When single-layer SnS contacted by VS2 is calculated with r2SCAN+rVV10 with HSE06 band edges (remark: this method failed a lab check: a barrier's change between two contacts, against spectra), the barrier height Φ_Bn is 1.79 eV and the barrier height Φ_Bp is 0.349 eV.
When Fm-3m Au(110) on I4/mmm Sm2O2Te(102), fit 3 is calculated with r2SCAN+rVV10 with HSE06 band edges (remark: this method failed a lab check: a barrier's change between two metals on one substrate; 4f levels left out), the barrier height Φ_Bn is 1.30 eV and the barrier height Φ_Bp is 0.725 eV.
When Pnma FeB(210) on F-43m InP(100) is calculated with r2SCAN+rVV10 with HSE06 band edges (remark: this method failed a lab check: a barrier's change between two metals on one substrate), the barrier height Φ_Bn is 0.715 eV and the barrier height Φ_Bp is 0.667 eV.
We ran r2SCAN+rVV10 with HSE06 band edges on cubic YSb(100) on top of hexagonal CdS(11-20) (remark: this method failed a lab check: a barrier's change between two metals on one substrate) and found that its barrier height Φ_Bn is 0.286 eV and its barrier height Φ_Bp is 1.91 eV.
When tetragonal TiAl(101) on top of cubic BaSe(100) is calculated with r2SCAN+rVV10 with HSE06 band edges (remark: this method failed a lab check: a barrier's change between two metals on one substrate), the barrier height Φ_Bn is 0.210 eV and the barrier height Φ_Bp is 2.46 eV.
We ran r2SCAN+rVV10 with HSE06 band edges on hexagonal Mg(0001) on top of orthorhombic BaSiN2(010) (remark: this method failed a lab check: a barrier's change between two metals on one substrate) and found that its barrier height Φ_Bn is 3.67 eV and its barrier height Φ_Bp is 0.466 eV.
When I41md NbP(001) on Pnma Sr2Sn(100) is calculated with r2SCAN+rVV10 with HSE06 band edges (remark: this method failed a lab check: a barrier's change between two metals on one substrate), the barrier height Φ_Bn is -0.0862 eV and the barrier height Φ_Bp is 0.614 eV.
We ran r2SCAN+rVV10 with HSE06 band edges on cubic LaZn(110) on top of cubic AlP(110) (remark: this method failed a lab check: a barrier's change between two metals on one substrate) and found that its barrier height Φ_Bn is 0.450 eV and its barrier height Φ_Bp is 1.82 eV.
When hexagonal Ti(0001) on top of InSe(0001) [P-6m2] is calculated with r2SCAN+rVV10 with HSE06 band edges (remark: this method failed a lab check: a barrier's change between two metals on one substrate), the barrier height Φ_Bn is 0.640 eV and the barrier height Φ_Bp is 0.462 eV.
When TiAl(101) bonded to HfO2(110) (polar orthorhombic hafnia type) is calculated with r2SCAN+rVV10 with HSE06 band edges, the barrier height Φ_Bn is 1.86 eV.
We ran r2SCAN+rVV10 with HSE06 band edges on hexagonal NbSe2(0001) on top of rhombohedral Te4O9(0001) (remark: this method failed a lab check: a barrier's change between two metals on one substrate) and found that its barrier height Φ_Bn is 1.95 eV and its barrier height Φ_Bp is 1.67 eV.
When monoclinic MoO2(100) on top of cubic ZnGa2O4(111) is calculated with r2SCAN+rVV10 with HSE06 band edges (remark: this method failed a lab check: a barrier's change between two metals on one substrate), the barrier height Φ_Bn is 2.23 eV and the barrier height Φ_Bp is 2.19 eV.
When hexagonal NbN(10-10) on top of cubic SiGe(110) is calculated with r2SCAN+rVV10 with HSE06 band edges (remark: this method failed a lab check: a barrier's change between two metals on one substrate), the barrier height Φ_Bn is 0.0170 eV and the barrier height Φ_Bp is 0.991 eV.
We ran r2SCAN+rVV10 with HSE06 band edges on fcc Pt(111) on top of wurtzite-derived Mg2PN3(100) (remark: this method failed a lab check: a barrier's change between two metals on one substrate) and found that its barrier height Φ_Bn is 3.38 eV and its barrier height Φ_Bp is 1.77 eV.
We ran r2SCAN+rVV10 with HSE06 band edges on cubic ScPt3(111) on top of α-AlAsO4(0001) (remark: this method failed a lab check: a barrier's change between two metals on one substrate) and found that its barrier height Φ_Bn is 1.74 eV and its barrier height Φ_Bp is 4.50 eV.
When fcc Au(100) on top of tetragonal PdS(100), lattice match 2 is calculated with r2SCAN+rVV10 with HSE06 band edges (remark: this method failed a lab check: a barrier's change between two metals on one substrate), the barrier height Φ_Bn is -0.146 eV and the barrier height Φ_Bp is 1.03 eV.
When a Ho contact to AlSb(110) is calculated with r2SCAN with HSE06 band edges (remark: this method failed a lab check: a barrier's change between two contacts on one III–V crystal; this method failed a lab check: a barrier's change between two nitrides or other such compounds on Si or Ge; 4f levels left out), the barrier height Φ_Bn is 0.704 eV and the barrier height Φ_Bp is 0.867 eV.
We ran r2SCAN with HSE06 band edges on a VSi2 contact to AlSb(001) (remark: this method failed a lab check: a barrier's change between two contacts on one III–V crystal; this method failed a lab check: a barrier's change between two nitrides or other such compounds on Si or Ge) and found that its barrier height Φ_Bn is 1.10 eV and its barrier height Φ_Bp is 0.473 eV.
When Cu(001) on NaTaO3(120) (orthorhombic perovskite structure) is calculated with r2SCAN+rVV10 with HSE06 band edges, the barrier height Φ_Bn is 0.305 eV.
When a Ti3SiC2 contact to GaP(110) is calculated with r2SCAN with HSE06 band edges (remark: this method failed a lab check: a barrier's change between two contacts on one III–V crystal; this method failed a lab check: a barrier's change between two nitrides or other such compounds on Si or Ge), the barrier height Φ_Bn is 0.948 eV and the barrier height Φ_Bp is 1.29 eV.
When tetragonal FePt(001) on top of tetragonal SrWO4(001) is calculated with r2SCAN+rVV10 with HSE06 band edges (remark: this method failed a lab check: a barrier's change between two metals on one substrate), the barrier height Φ_Bn is 1.31 eV and the barrier height Φ_Bp is 4.64 eV.
We ran r2SCAN+rVV10 with HSE06 band edges on P21/m Nb2Se3(10-1) on I23 Bi12GeO20(110), fit 2 (remark: this method failed a lab check: a barrier's change between two metals on one substrate) and found that its barrier height Φ_Bn is 1.04 eV and its barrier height Φ_Bp is 2.33 eV.
When cubic TiRu(110) on top of orthorhombic CaTiO3(100) is calculated with r2SCAN+rVV10 with HSE06 band edges (remark: this method failed a lab check: a barrier's change between two metals on one substrate), the barrier height Φ_Bn is 0.199 eV and the barrier height Φ_Bp is 3.73 eV.
We ran r2SCAN+rVV10 with HSE06 band edges on monoclinic Pt6Si5(001) on top of zircon-type NbBO4(100) (remark: this method failed a lab check: a barrier's change between two metals on one substrate) and found that its barrier height Φ_Bn is 0.478 eV and its barrier height Φ_Bp is 3.82 eV.
We ran r2SCAN+rVV10 with HSE06 band edges on β-Mo2N(001) on top of defect chalcopyrite ZnIn2Te4(100) (remark: this method failed a lab check: a barrier's change between two metals on one substrate) and found that its barrier height Φ_Bn is 0.863 eV and its barrier height Φ_Bp is 0.583 eV.
When cubic Fe(110) on top of rhombohedral Ba3As2O8(01-12) is calculated with r2SCAN+rVV10 with HSE06 band edges (remark: this method failed a lab check: a barrier's change between two metals on one substrate), the barrier height Φ_Bn is 1.97 eV and the barrier height Φ_Bp is 4.30 eV.
We ran r2SCAN+rVV10 with HSE06 band edges on marcasite-type CuSe2(010) on top of hexagonal ZnO(11-20) (remark: this method failed a lab check: a barrier's change between two metals on one substrate) and found that its barrier height Φ_Bn is 1.10 eV and its barrier height Φ_Bp is 1.42 eV.
When body-centered tetragonal In(101) on top of tetragonal BaTiO3(100) is calculated with r2SCAN+rVV10 with HSE06 band edges (remark: this method failed a lab check: a barrier's change between two metals on one substrate), the barrier height Φ_Bn is 0.0954 eV and the barrier height Φ_Bp is 3.19 eV.
When C49 ZrSi2(001) on top of hexagonal BaAgP(10-12) is calculated with r2SCAN+rVV10 with HSE06 band edges (remark: this method failed a lab check: a barrier's change between two metals on one substrate), the barrier height Φ_Bn is 0.347 eV and the barrier height Φ_Bp is 0.388 eV.
We ran r2SCAN+rVV10 with HSE06 band edges on Fm-3m Cu(110) on F-43m YNiSb(110) (remark: this method failed a lab check: a barrier's change between two metals on one substrate) and found that its barrier height Φ_Bn is 0.262 eV and its barrier height Φ_Bp is 0.139 eV.
We ran r2SCAN+rVV10 with HSE06 band edges on single-layer BiOCl contacted by Zr(0001) (remark: the sheet didn't stay whole; this method failed a lab check: a barrier's change between two contacts, against spectra) and found that its barrier height Φ_Bn is 2.90 eV and its barrier height Φ_Bp is 0.640 eV.
We ran r2SCAN+rVV10 with HSE06 band edges on fcc Al(111) on top of cubic BAs(110) (remark: this method failed a lab check: a barrier's change between two metals on one substrate) and found that its barrier height Φ_Bn is 1.32 eV and its barrier height Φ_Bp is 0.433 eV.